Calculated properties

Compound; Space group; Method; Bulk elastic modulus [GPa]
SnPbYGe; Cmcm, no. 63; DFT-r2SCAN; 61
Ni3CuAs8O16; C222, no. 21; DFT-r2SCAN; 65